Computed values

Task: estimate the PBEsol+D3(BJ) result for a freestanding sheet of CdBr2.
Answer: electron affinity χ 3.35 eV